First-principles data

formula & theory & height of Rh above the clean surface's top atoms [Å] & displacement of Rh from the lattice site [Å] & distance from Rh to the nearest Mo [Å] & Bader charge of Rh [e] & largest displacement of a host atom [Å] \\
\hline
single Rh-for-Si substitution in the terminating Si plane of Mo3Si(110) & rev-vdW-DF2 & 0.21 & 0.24 & 2.64 & -0.64 & 0.10 \\